Calculated properties

Crystal, Symmetry, Method, Result, experiment
Ba2PuNbO6, "C2/m, #12", r2SCAN shifted to the HSE06 gap, refractive index at long wavelengths 2.33; electronic permittivity 5.42; refractive index at 589 nm 2.69; birefringence at long wavelengths 0.158; birefringence at 589 nm 0.520; onset of direct absorption at 1 per μm 1.80 eV, -
ordered K0.5Na1.5SeO3, "P-3, #147", r2SCAN shifted to the HSE06 gap, refractive index at long wavelengths 1.66; electronic permittivity 2.74; refractive index at 589 nm 1.68; birefringence at long wavelengths 0.117; birefringence at 589 nm 0.126; Abbe number 39, -
Li4SiO4, Cmcm, r2SCAN shifted to the HSE06 gap, refractive index at long wavelengths 1.59; electronic permittivity 2.53; refractive index at 589 nm 1.60; birefringence at long wavelengths 0.025; birefringence at 589 nm 0.026; Abbe number 74, Li4SiO4 (P21/m): refractive index = 1.6 (single value listed)
C6H12FeN8O8, "P-1, #2", r2SCAN+rVV10 shifted to the HSE06 gap, refractive index at long wavelengths 1.88; electronic permittivity 3.55; refractive index at 589 nm 2.02; birefringence at long wavelengths 0.641; birefringence at 589 nm 0.808; Abbe number 5.7, -
Li2ZnAt4, "I-42m, #121", r2SCAN shifted to the HSE06 gap + SOC, refractive index at long wavelengths 2.14; electronic permittivity 4.56; refractive index at 589 nm 2.30; birefringence at long wavelengths 0.011; birefringence at 589 nm 0.008; onset of direct absorption at 1 per μm 2.43 eV, -
Na2PdS2, "Cmc21, #36", r2SCAN shifted to the HSE06 gap, refractive index at long wavelengths 2.43; electronic permittivity 5.89; refractive index at 589 nm 2.70; birefringence at long wavelengths 0.583; birefringence at 589 nm 0.793; onset of direct absorption at 1 per μm 2.61 eV, -
Na2Ca2IrO6, "C2/m, #12", r2SCAN shifted to the HSE06 gap, refractive index at long wavelengths 2.08; electronic permittivity 4.32; refractive index at 589 nm 2.31; birefringence at long wavelengths 0.157; birefringence at 589 nm 0.251; onset of direct absorption at 1 per μm 2.41 eV, -
C12H30IKN6O6, R-3, r2SCAN+rVV10 shifted to the HSE06 gap, refractive index at long wavelengths 1.61; electronic permittivity 2.59; refractive index at 589 nm 1.63; birefringence at long wavelengths 0.007; birefringence at 589 nm 0.007; Abbe number 46, -